{"compound": "Sr3Au2Sn2", "space_group": "C2/m", "system": "(001) surface, 15.1 Å film", "method": "r2SCAN", "vacuum work function [eV]": 3.3}
{"compound": "trigonal MgAs2O6 (11-20) surface", "space_group": "P-31m", "system": "thickness t = 9.6 Å", "method": "SCAN+rVV10", "electron affinity (EA) [eV]": 5.3}
{"compound": "cubic Cd4SeS3", "space_group": "P-43m", "method": "PBEsol+D3", "V/N [Å³/atom]": 25}
{"compound": "Mg3ZnMo4O16", "space_group": "C2", "method": "HSE06", "avg. distance from Zn to its 6 NNs [angstrom]": 2.127, "avg. distance from Mg to its 6 NNs [angstrom]": 2.106}
{"compound": "monoclinic BaSrLa2N2Se2", "space_group": "Pc", "method": "PBEsol", "BaLaNSe–SrLaNSe mixing energy (Pca21 endmembers as reference) [meV/atom]": 13.01}
{"compound": "trigonal diindium selenide", "space_group": "P-3m1", "system": "cadmium substituting for indium, site fraction 1/18", "method": "OFR2", "remark": "doubtful: it includes the strain energy of another functional's geometry", "substitution energy E_sub [eV]": -0.1}
{"compound": "monoclinic Hg3TeSe2", "space_group": "Pm", "method": "HSE06", "remark": "doubtful: it includes the strain energy of another functional's geometry", "HgSe–HgTe mixing energy (R3m endmembers as reference) [meV/atom]": 9.860}
{"compound": "cubic Ba2ZrSnO6", "space_group": "Fm-3m", "system": "gallium substituting for tin, site fraction 1/4", "method": "r2SCAN", "remark": "doubtful", "total spin magnetic moment of the cell [μ_B]": 0.332, "highest spin moment of any atom [μ_B]": 0.033}
{"compound": "tetragonal ZrMn2P2 (100) surface", "space_group": "I4/mmm", "system": "thickness t = 3.8 Å", "method": "r2SCAN", "remark": "doubtful", "vacuum work function [eV]": 4.6}
{"compound": "tetragonal V8Cr (101) surface", "space_group": "I4/mmm", "system": "thickness t = 8.4 Å", "method": "PBEsol", "electronic DOS in a window of about ±0.2 eV centered on the Fermi energy [states/eV per atom]": 1.459}
{"compound": "hexagonal Rb3OI (11-20) surface", "space_group": "P6_3/mmc", "system": "thickness t = 7.7 Å", "method": "HSE06", "mean nearest-neighbor separation [angstrom]": 2.873, "film thickness (nucleus to nucleus) [angstrom]": 7.047, "min. internuclear distance [angstrom]": 2.606}
{"compound": "Ge7Si9", "space_group": "Cm", "system": "neutral Si vacancy (site 1 of 9), 48-atom cell, Si-rich", "method": "PET-OMat-S (machine-learned potential)", "formation energy [eV]": 2.8}
{"compound": "triclinic Pt4Cu5Al", "space_group": "P-1", "system": "lithium substituting for copper (next to 2 Al, 6 Cu and 4 Pt), site fraction 1/15", "method": "HSE06", "electronic DOS in a window of about ±0.4 eV centered on the Fermi energy [states/eV per atom]": 0.225}
{"compound": "tetragonal Sr2YCu3O6 (101) surface", "space_group": "P4/mmm", "system": "thickness t = 10.7 Å", "method": "r2SCAN", "surface energy σ [J m-2]": 1.0}
{"compound": "orthorhombic AgCu6Ga", "space_group": "Amm2", "method": "PBEsol", "electronic DOS in a window of about ±0.4 eV centered on the Fermi energy [states/eV per atom]": 0.276}
{"compound": "trigonal TiMoSe3Te", "space_group": "P3m1", "system": "arsenic substituting for selenium (site 2 of 3), site fraction 1/12", "method": "rVV10", "substitution energy E_sub [eV]": 1.2}